## MnS2O6F2 (P-3), sheet, 2 layers
rVV10 results
remark: doubtful
direction-averaged hole mass mh (harmonic mean): 4.807 m0

## triclinic CoZn2MgF8 (No. 2)
PBEsol results
remark: doubtful
direction-averaged hole mass mh (harmonic mean): 7.846 m0

## BaBiSbB2O7 (R3)
vdW-DF3-opt1 results
direction-averaged hole mass mh (harmonic mean): 1.258 m0

## monoclinic NaAsS2 (No. 15)
TASK results
direction-averaged hole mass mh (harmonic mean): 1.056 m0